- a-Ta2O5, one Kr atom, at one cell's lowest site, centred 2.49 Å from the nearest atom of the undisturbed glass, closest contact Kr to O 2.79 Å: rev-vdW-DF2 on r2SCAN+rVV10 geometries (remark: not checked against measurements; a learned potential made the glass) binding energy of the dissolved species in the host (free gas as zero, negative if bound) 0.67 eV
- Al2Pt [Fm-3m, cubic], Sc_Al center, rich limits set by the pure elements or spontaneous vacancies, ignoring other compounds: RPBE on r2SCAN geometries (remark: not checked against measurements) dissolution energy of Sc from bulk Sc (Pt-rich) -1.35 eV, dissolution energy of Sc from bulk Sc (Al-rich) -0.03 eV
- TaN [P-6m2], Mn on N's site, rich limits set by the pure elements or spontaneous vacancies, ignoring other compounds: RPBE on r2SCAN geometries (remark: not checked against measurements) dissolution energy of Mn from bulk Mn (Ta-rich) 5.21 eV, dissolution energy of Mn from bulk Mn (N-rich) 7.10 eV
- CZr [Fm-3m, cubic], Y_Zr center: RPBE on r2SCAN geometries (remark: not checked against measurements) dissolution energy of Y with elemental bulk Y and Zr as reference states 1.77 eV
- interstitially incorporated Hf in amorphous Ni50Ta50, relaxed from the largest voids, mean over sites: RPBE on r2SCAN geometries (remark: not checked against measurements; a learned potential made the glass) incorporation energy with respect to bulk Hf 0.34 eV
- CW [P-6m2, hexagonal], Au_C center: optB86b-vdW on r2SCAN geometries (remark: not checked against measurements) defect formation energy of dissolved Au, carbon chemical potential from diamond, Au from its bulk 9.67 eV
- Al3Nb [I4/mmm, tetragonal], Zr_Nb center: RPBE on r2SCAN geometries (remark: not checked against measurements) dissolution energy of Zr with elemental bulk Zr and Nb as reference states 0.02 eV
- a-GeS2, one N2 molecule, at one cell's lowest site, centred 3.3 Å from the nearest atom of the undisturbed glass, closest contact N to Ge 2.98 Å: rev-vdW-DF2 on r2SCAN+rVV10 geometries (remark: not checked against measurements; a learned potential made the glass) binding energy of the dissolved species in the host (free gas as zero, negative if bound) -0.16 eV
- CNTi2 [I4_1/amd, tetragonal], Ir_Ti center, an ordered alloy: PBEsol on r2SCAN geometries (remark: not checked against measurements) dissolution energy of Ir with elemental bulk Ir and Ti as reference states 5.16 eV
- amorphous SiOₓ with x = 1.5 (modelled as Si44O66), one N2 molecule, at one cell's lowest site, centred 3.02 Å from the nearest atom of the undisturbed glass, closest contact N to O 2.94 Å: r2SCAN on r2SCAN+rVV10 geometries (remark: not checked against measurements; the glass is a bond-switching model) binding energy of the dissolved species in the host (free gas as zero, negative if bound) -0.01 eV
- AlN2Ti [I4_1/amd, tetragonal], Br trapped at a vacancy of Ti, Br next to 6 N and 3 Ti and 1 Al, one Al atom moved from its own site to a site of Ti, including the vacancy's formation, Br taken from Br2 gas, removed Ti referred to the pure element: DFT (r2SCAN) (remark: not checked against measurements) E_sol (no ZPE) 10.02 eV, solution energy E_sol including zero-point energy 10.05 eV
- W2C [P-31m], interstitial Mn: RPBE on r2SCAN geometries (remark: not checked against measurements) E_sol(Mn) vs. bulk Mn 3.83 eV
- an extra Rh atom in amorphous As2Se3, charge -1, Fermi level at mid-gap, mean over cells' lowest sites: r2SCAN+rVV10 on r2SCAN geometries (remark: not checked against measurements; a learned potential made the glass; the guest binds to a flaw of the glass in some cells) incorporation energy with respect to bulk Rh -0.71 eV, solution energy relative to a free rhodium atom -6.50 eV
- Nb4N3 [I4/mmm], Sn on N's site, the lowest of the inequivalent sites, rich limits set by the pure elements or spontaneous vacancies, ignoring other compounds: DFT (r2SCAN) (remark: not checked against measurements) dissolution energy of Sn from bulk Sn (Nb-rich) 7.33 eV, dissolution energy of Sn from bulk Sn (N-rich) 9.50 eV
- Ti$_2$N [P4$_2$/mnm], K dopant on a Ti site, rich limits from the elemental reference phases or the onset of spontaneous vacancy formation, neglecting secondary compound phases: optB86b-vdW on r2SCAN geometries (remark: not checked against measurements) dissolution energy of K from bulk K (Ti-rich) 6.55 eV, dissolution energy of K from bulk K (N-rich) 4.38 eV
- CHf [Fm-3m, cubic], Cd_i center: PBEsol on r2SCAN geometries (remark: not checked against measurements; it pushes an atom of C off its site) E_sol(Cd) vs. bulk Cd 8.91 eV